gaseous GaCl(OH)2, name: chlorodihydroxogallium by CCSD(T)//ωB97X-D3(BJ) (remark: not checked against measurements) -> vertical ionization potential 12.08 eV, adiabatic IE 11.16 eV, adiabatic electron affinity E<sub>ea</sub> 1.02 eV, vertical electron detachment energy of the anion 2.51 eV
hexagonal molybdenum monophosphide (space group No. 187), freestanding 1.75 nm thick membrane with (0001) surface orientation, made, 11 atomic layers thick, Mo-terminated top and bottom, top side covered with 5.5 ordered F adatoms per nm², current in the [11-20] direction at 300 K by r2SCAN meta-GGA (remark: not checked against measurements) -> width-normalised ballistic conductance for a chemical potential shift of -0.2 eV 12.3 G₀/nm, width-normalised ballistic conductance for a chemical potential shift of -0.1 eV 11.1 G₀/nm, width-normalised ballistic conductance for a chemical potential shift of +0.1 eV 12.0 G₀/nm, width-normalised ballistic conductance for a chemical potential shift of +0.2 eV 12.2 G₀/nm
electron-impact cracking of C<sub>2</sub>F<sub>5</sub>Cl gas to CF<sub>3</sub>CFCl⁺ + F + 2e⁻, parent molecule: chloropentafluoroethane by B2GP-PLYP-D3(BJ)//ωB97X-D3(BJ) (remark: this method's mean absolute error is over its lab check's limit) -> reaction threshold energy from thermochemistry at 0 K 13.80 eV
BaF<sub>2</sub> (111), reaction Ba* + F* + Hacac(g) → Ba(acac)* + HF(g) at a top Ba atom (originally bonded to 7 F), 1.48 nm² surface cell by ωB97M-V//r2SCAN+rVV10 (remark: not checked against measurements) -> ligand uptake energy (negative = exothermic) 0.16 eV
cubic wolfram (space group No. 229), foreign Cu atom on the (110) crystal face, one Cu solute per 8.2 Å of ledge, unreconstructed vicinal (5 4 -1) face with ledges along [1-11] and terraces 11.6 Å across, energy zero taken as Cu embedded mid-terrace in the top layer, replacing one W by RPBE on rescaled PBEsol geometries (remark: not checked against measurements) -> substitutional site energy at a step-edge W position -0.45 eV, relative energy of the solute on a first-layer W lattice site at the base of the step 0.67 eV, site energy as a step-attached adatom (extra W atom referenced to the bulk) -0.69 eV, E<sub>site</sub> (solute adatom on the terrace, μ_W = E<sub>bulk</sub> per atom) -0.29 eV
splitting of the silicon model compound Si(SiH<sub>3</sub>)<sub>3</sub>-SiH<sub>3</sub> at the Si-Si bond by the HF<sub>2</sub>⁻ anion in water, 3 added explicit waters, c(etchant) = 1 mol/L, along the associative path by PBE0-D3(BJ)/SMD//B3LYP-D4 (remark: this method missed its lab check; the change with temperature is unreliable) -> common logarithm of the transition-state theory (TST) rate per bond per second in 1 molar etchant at 80 °C -9.9
sinoite (disilicon dinitride oxide), point defect Vac<sub>Si</sub>, M<sub>tot</sub> = 0 μ_B at q = -2, M<sub>tot</sub> = 1 μ_B at q = -3, metastable state at q = -3 by HISS (remark: a lower electronic state was found; such values missed their lab check) -> ΔE<sub>rel</sub> at q = -2, initial geometry q = -3 3.10 eV, ΔE<sub>rel</sub> at q = -3, initial geometry q = -2 3.82 eV
InGaZnO<sub>4</sub> (amorphous, low density, 5.53 g/cm³), Zn atom (bonded to 5 O; to 4 O without the defect; 3.95 Å from the defect) at an O vacancy holding one H (charge -1; as H on metal; the missing O was bonded to 3 In and 1 Ga; nearest metals Ga at 2.0 Å, In at 2.2 Å, In at 2.3 Å, In at 2.7 Å and In at 3.0 Å) by r2SCAN meta-GGA (remark: such values missed their lab check; a learned potential made the glass; metals trap two of the electrons, and in HSE06 such forms are almost never as stable as charge +1; the sign means little, as η is near 1) -> C_Q (e²qQ/h) of ⁶⁷Zn 24.1 MHz, asymmetry η<sub>Q</sub> of the quadrupole coupling tensor 0.92